First-principles data

PBEsol gives SiGe₄C (space group P3m1, No. 156) (+2.25% uniaxial strain along [1-100], other dimensions held) a min. optical phonon freq. at Γ (imag. as negative) of 63.38 cm^-1. PBEsol predicts that Cs₃Ta₂NbO₉ (space group Cmmm, No. 65) has a min. optical phonon freq. at Γ (imag. as negative) of -327.7 cm^-1, an orientationally averaged electronic relative permittivity εr,∞ of 6.736 and an orientationally averaged refractive index in the long-wavelength limit of 2.595. PBEsol gives alpha-bismuth oxide (-0.8% biaxial strain in the (001) plane) a min. optical phonon freq. at Γ (imag. as negative) of 41.63 cm^-1, an orientationally averaged electronic relative permittivity εr,∞ of 6.930 and an orientationally averaged refractive index in the long-wavelength limit of 2.633. Measurements on unstrained Bi2O3 (P21/c) find a refractive index of 2.45 (at 589 nm). MACE-MPA-0 (machine-learned potential) gives MgY4Se7 (space group Cm) a min. optical phonon freq. at Γ (imag. as negative) of 42.29 cm^-1.